Calculated properties

| Compound | Symmetry | System | Method | Remark | Substitution energy E_sub [eV] |
|---|---|---|---|---|---|
| Co3NiSi2 | Pmn21, #31 | Fe_Co defect (site 2 of 3), sublattice concentration 1/12 | DFT-r2SCAN | - | 0.33 |
| Cd2ZnSSe2 | Cmc21 | Ga substituting for Zn, 1 in 6 | DFT-HSE06 | doubtful: it includes the strain energy of another functional's geometry | 1.53 |
| Zr3InN | Cmcm | C substituting for N, 1 in 6 | DFT-r2SCAN | - | 1.72 |
| Ti4MoC4N | R-3m | Bi substituting for Mo, 1 in 4 | PET-OMat-S (machine-learned potential) | - | 8.11 |
| VIr8Ni2 | P-1 | Pd substituting for Ir (site 4 of 4), 1 in 24 | PET-MAD-S 1.6 (machine-learned potential) | - | 0.48 |
| Au4Ag7 | P-6m2, #187 | Cd_Au defect (11-fold site), sublattice concentration 1/16 | optB88-vdW | doubtful: it includes the strain energy of another functional's geometry | -0.07 |
| Nb4VRu | P4/mmm, #123 | Pd_Ru defect, sublattice concentration 1/4 | DFT-HSE06 | - | 0.90 |
| Mg3Rh3Bi | R-3m, #166 | As_Bi defect, sublattice concentration 1/4 | DFT-HSE06 | - | -0.71 |
| ZrTi2H4 | Fd-3m, #227 | Sn_Ti defect, sublattice concentration 1/16 | PET-OMat-S+D3(BJ) (machine-learned potential) | - | -1.08 |
| InAlPAs | I212121, #24 | Cd_Al defect, sublattice concentration 1/8 | DFT-HSE06 | doubtful: it includes the strain energy of another functional's geometry | 2.03 |
| AgIn5Te8 | P-42m, #111 | I_Te defect (next to 1 Ag and 2 In), sublattice concentration 1/16 | SCAN+rVV10 | doubtful: it includes the strain energy of another functional's geometry | 0.11 |
| Sr2OsO6 | P-3, #147 | Na_Sr defect, sublattice concentration 1/6 | DFT-r2SCAN | - | 5.12 |
| β-ZnP2 | P21/c, #14 | Br_Zn defect (site 1 of 2), sublattice concentration 1/16 | r2SCAN+rVV10 | - | 3.24 |
| Ga4AlN5 | Imm2, #44 | C_N defect (next to 4 Ga), sublattice concentration 1/25 | PBEsol+D3 | doubtful: it includes the strain energy of another functional's geometry | 4.31 |
| LaTaN2O | Fmm2, #42 | S_N defect (4-fold site), sublattice concentration 1/12 | DFT-HSE06 | - | 1.05 |
| CsReF8 | P4/nmm, #129 | Rb_Cs defect, sublattice concentration 1/4 | DFT-r2SCAN | - | 0.16 |